Simulation summary

a-In–Ga–Zn–O with cation ratio In:Ga:Zn = 2:1:1, Ga atom (bonded to 4 O; 3.70 Å from the defect) at an O vacancy (charge 0; the missing O was bonded to 1 In, 1 Ga and 1 Zn; nearest metals Ga at 1.5 Å, In at 1.9 Å, Zn at 2.5 Å, Ga at 3.4 Å and Zn at 3.5 Å) by HSE06 on r2SCAN geometries (remark: such values missed their lab check; a learned potential made the glass; the sign means little, as η is near 1) -> ⁷¹Ga quadrupolar coupling constant C_Q -9.7 MHz
In-site-doped In2O3 (Ia-3) with [Ge]/([Ge] + [In]) = 3.12% (9.5×10²⁰ cm⁻³), charge-neutral periodic doping, site bonded to 6 oxygen atoms, cell fixed to the undoped r2SCAN lattice, dopant site symmetry -3, no spin-orbit interaction by LAK on r2SCAN geometries (remark: not checked against measurements; another form is close in energy, and other methods may prefer it) -> ΔEV on doping (host-core aligned) -0.012 eV, valence-band-edge spectral weight after doping 92 %, Ge character at the top of the valence band 0.0 %, dopant-induced CB edge shift (host-core reference) -0.108 eV, spectral weight retained by the conduction band edge 98 %, proportion of the CBM wavefunction residing on Ge 2.3 %
HZO (P21), tungsten at the zirconium position, alloy with ordered site occupancies by DD-RSH-CAM -> shortest W–O bond length, q = -1 2.06 Å, displacement of W from the lattice site in charge state -1 0.29 Å, shortest W–O bond length, q = -3 2.03 Å, displacement of W from the lattice site in charge state -3 0.70 Å, shortest W–O bond length, q = -4 2.02 Å, displacement of W from the lattice site in charge state -4 0.85 Å
reaction Al(Me-amd)I* → Al(Me-amd)* + I* on Al-terminated θ-CuAl2(001), Me-amd: N,N'-dimethylacetamidinate by rev-vdW-DF2 -> breaking Al-I bond distance at the TS 3.84 Å, magnitude of the TS imaginary frequency with the slab atoms held fixed 30 1/cm, Bader charge on the adsorbate in the transition state (net) -1.99 e, zero-point energy contribution to the forward activation barrier -0.04 eV
the reaction Ir(C2H4)2(acac)(g) + 1/2 chd(g) → Ir(s) + Hacac(g) + 1/2 C6H6(g) + 2 C2H4(g), Hacac: acetylacetone (enol), acac: acetylacetonate, chd: 1,3-cyclohexadiene by ωB97M-V with measured sublimation enthalpies (remark: this method missed its lab check) -> ΔH(298 K) of reaction -0.65 eV
AlMe2Cl adsorbed on β-Si3N4(0001) with 6.0 Cl and 6.0 NH per nm², coverage 0.67 per nm², intact by HSE06-D3//r2SCAN+rVV10 (remark: not checked against measurements; at best metastable, as a reacted form is lower in r2SCAN+rVV10) -> adsorption energy referenced to ½ [Me2AlCl]2 0.19 eV
Sn on Ga's site with added H near the interface of amorphous Al2O3 on amorphous InGaZnO4, 6.9 Å into the amorphous InGaZnO4 from interface 1 by DFT-HSE06 (remark: one site in one model) -> M_tot (spin) for charge state +2 0.00 μ_B
BMe3 adsorbed on amorphous SiO2 with 4.1 OH per nm², coverage 0.69 per nm², intact by rev-vdW-DF2//r2SCAN+rVV10 (remark: the same calculation in r2SCAN+rVV10 missed its lab check; one small patch, and a learned potential made the glass; the surface is metastable, as it has a lower form) -> adsorption energy E_ads (negative = exothermic) -0.52 eV
electron-attachment-induced fragmentation of vapor-phase BeCl2 into BeCl⁻ and neutral Cl by ωB97M-V//ωB97X-D3(BJ) (remark: not checked against measurements) -> thermochemical threshold at 0 K 4.43 eV
NiSi2 (Fm-3m), r2SCAN structure by PBEsol + Boltzmann transport with a constant relaxation time (remark: the same calculation in r2SCAN missed its lab check on Hall coefficients for a constant mean free path; the mean Hall coefficient's sign depends on the scattering that is assumed) -> low-field ordinary Hall constant at 295 K (positive if hole-like) 2.96 ×10⁻¹⁰ m³/C
zinc-doped TiO2 anatase (1 Zn in place of titanium and 1 vacant oxygen site in 8 formula units), most stable arrangement identified, cell fully relaxed at 0 GPa by DFT (LDA) (remark: the same calculation in r2SCAN+rVV10 missed its lab check; these methods wrongly put other TiO2 phases below rutile) -> energy relative to rutile 10.1 meV per formula unit
amorphous InGaZnO4 (cooled at 3 K/ps), O atom (bonded to 2 In, 1 Ga and 1 Zn; 3.46 Å from the defect) at an O vacancy (charge 0; the missing O was bonded to 1 Ga and 3 Zn; nearest metals Ga at 1.6 Å, Zn at 1.8 Å, Zn at 1.8 Å, Zn at 3.1 Å and Ga at 3.4 Å) by DFT-r2SCAN (remark: such values missed their lab check; a learned potential made the glass) -> C_Q(¹⁷O) -2.05 MHz, electric-field-gradient (EFG) asymmetry η 0.46
O/Ge(100)-p(2×2) (bare surface, buckled dimers), 0.78 adsorbates per nm² by RPA@PBEsol//r2SCAN+rVV10 (remark: not checked against measurements; a bond of the surface opens) -> adsorption energy E_ads (negative = exothermic) -4.88 eV
the reaction NHN* → N2* + H* on Rh(111) by RPBE//rev-vdW-DF2 (remark: not checked against measurements) -> reaction energy with each species adsorbed separately -1.24 eV
H2SO4-mediated Ge–O cleavage of Ge(OH)3-OSiH3 in water (cluster model for the oxide of SiGe), associative reaction path, 1 M etchant as a preformed complex, 3 added explicit waters by r2SCAN-D4/SMD//B3LYP-D4 (remark: this method missed its lab check; the change with temperature is unreliable) -> base-10 logarithm of the per-bond Eyring rate in s⁻¹ at 80 °C and a pre-associated etchant concentration of 1 mol L⁻¹ 5.5, base-10 logarithm of the per-bond Eyring rate in s⁻¹ at 160 °C and a pre-associated etchant concentration of 1 mol L⁻¹ 5.1
pristine (010) facet of Pnma NiSi (smallest lattice constant b), Cl atom (in Cl2HSi; bonded to Si) of reacted SiHCl3 (split into Cl2HSi (on Ni and Si) and Cl (on Si)), adsorbate coverage of 0.89 per nm² by r2SCAN+rVV10 (remark: the thin slab distorts; the surface is metastable, as it has a lower form; other products may be lower) -> d_Cl-Si 2.06 Å, z − z(top heavy atom of the adsorbate-free surface) 3.0 Å